First-principles data

rhombohedral Pt₃Ga₂S₂ (space group R3̄m, No. 166) by r2SCAN => imaginary part of the dielectric constant due to interband transitions at 3 eV 8.2, imaginary part of the dielectric constant due to interband transitions at 5 eV 9.4
hexagonal Nb₄AlC₂As (space group P6̄m2, No. 187) by r2SCAN => imaginary part of the dielectric constant due to interband transitions at 0.5 eV 29, imaginary part of the dielectric constant due to interband transitions at 0.75 eV 43, imaginary part of the dielectric constant due to interband transitions at 1 eV 34, imaginary part of the dielectric constant due to interband transitions at 1.25 eV 30, imaginary part of the dielectric constant due to interband transitions at 1.5 eV 22, imaginary part of the dielectric constant due to interband transitions at 2 eV 23
tetragonal Ba₂AgAu₃Sb₄ (space group P4̄m2, No. 115) by r2SCAN+rVV10 => imaginary part of the dielectric constant due to interband transitions at 0.5 eV 42, imaginary part of the dielectric constant due to interband transitions at 0.75 eV 23, imaginary part of the dielectric constant due to interband transitions at 1 eV 17, imaginary part of the dielectric constant due to interband transitions at 1.25 eV 9.6, imaginary part of the dielectric constant due to interband transitions at 1.5 eV 10, imaginary part of the dielectric constant due to interband transitions at 2 eV 15
orthorhombic CaAuGaAl (space group Amm2, No. 38) by r2SCAN => imaginary part of the dielectric constant due to interband transitions at 3 eV 15, imaginary part of the dielectric constant due to interband transitions at 5 eV 5.0
tetragonal Rh₅Zn₂SiB₂ (space group P4/mbm, No. 127) by r2SCAN => imaginary part of the dielectric constant due to interband transitions at 3 eV 12, imaginary part of the dielectric constant due to interband transitions at 5 eV 8.6
orthorhombic Sr₃Al₂Ge₂ (space group Immm, No. 71) by r2SCAN => imaginary part of the dielectric constant due to interband transitions at 0.5 eV 4.5, imaginary part of the dielectric constant due to interband transitions at 0.75 eV 5.0, imaginary part of the dielectric constant due to interband transitions at 1 eV 8.4, imaginary part of the dielectric constant due to interband transitions at 1.25 eV 9.2, imaginary part of the dielectric constant due to interband transitions at 1.5 eV 8.6, imaginary part of the dielectric constant due to interband transitions at 2 eV 14
YSc3S4 (space group Cmmm) by r2SCAN => imaginary part of the dielectric constant due to interband transitions at 3 eV 1.2, imaginary part of the dielectric constant due to interband transitions at 5 eV 4.4
orthorhombic Au₃In₂Sn (space group Immm, No. 71) by r2SCAN => imaginary part of the dielectric constant due to interband transitions at 0.5 eV 88, imaginary part of the dielectric constant due to interband transitions at 0.75 eV 50, imaginary part of the dielectric constant due to interband transitions at 1 eV 29, imaginary part of the dielectric constant due to interband transitions at 1.25 eV 26, imaginary part of the dielectric constant due to interband transitions at 1.5 eV 26, imaginary part of the dielectric constant due to interband transitions at 2 eV 19
tetragonal Sc₅NiRh₄ (space group P4/mmm, No. 123) by r2SCAN => imaginary part of the dielectric constant due to interband transitions at 3 eV 7.2, imaginary part of the dielectric constant due to interband transitions at 5 eV 13
orthorhombic La₂Au₃Si (space group Fmmm, No. 69) by r2SCAN => imaginary part of the dielectric constant due to interband transitions at 3 eV 6.4, imaginary part of the dielectric constant due to interband transitions at 5 eV 8.6
orthorhombic Ag₂SF (space group Imma, No. 74) by r2SCAN => imaginary part of the dielectric constant due to interband transitions at 0.5 eV 6.5, imaginary part of the dielectric constant due to interband transitions at 0.75 eV 15, imaginary part of the dielectric constant due to interband transitions at 1 eV 18, imaginary part of the dielectric constant due to interband transitions at 1.25 eV 13, imaginary part of the dielectric constant due to interband transitions at 1.5 eV 7.3, imaginary part of the dielectric constant due to interband transitions at 2 eV 4.0
monoclinic CuZnSe₂ (space group Cm, No. 8) by r2SCAN => imaginary part of the dielectric constant due to interband transitions at 0.5 eV 32, imaginary part of the dielectric constant due to interband transitions at 0.75 eV 16, imaginary part of the dielectric constant due to interband transitions at 1 eV 9.4, imaginary part of the dielectric constant due to interband transitions at 1.25 eV 5.6, imaginary part of the dielectric constant due to interband transitions at 1.5 eV 2.9, imaginary part of the dielectric constant due to interband transitions at 2 eV 1.1
orthorhombic Mg₃In₂Ga (space group Cmmm, No. 65) by r2SCAN => imaginary part of the dielectric constant due to interband transitions at 0.5 eV 19, imaginary part of the dielectric constant due to interband transitions at 0.75 eV 13, imaginary part of the dielectric constant due to interband transitions at 1 eV 26, imaginary part of the dielectric constant due to interband transitions at 1.25 eV 27, imaginary part of the dielectric constant due to interband transitions at 1.5 eV 13, imaginary part of the dielectric constant due to interband transitions at 2 eV 33
rhombohedral AgSn₂SeS₃ (space group R3̄m, No. 166) by r2SCAN+rVV10 => imaginary part of the dielectric constant due to interband transitions at 3 eV 5.3, imaginary part of the dielectric constant due to interband transitions at 5 eV 9.5
tetragonal La₂Au₄Ge₃Sb (space group P4̄m2, No. 115) by r2SCAN => imaginary part of the dielectric constant due to interband transitions at 3 eV 14, imaginary part of the dielectric constant due to interband transitions at 5 eV 7.6
orthorhombic ScGeSi (space group Cmcm, No. 63) by r2SCAN => imaginary part of the dielectric constant due to interband transitions at 0.5 eV 59, imaginary part of the dielectric constant due to interband transitions at 0.75 eV 46, imaginary part of the dielectric constant due to interband transitions at 1 eV 34, imaginary part of the dielectric constant due to interband transitions at 1.25 eV 26, imaginary part of the dielectric constant due to interband transitions at 1.5 eV 26, imaginary part of the dielectric constant due to interband transitions at 2 eV 18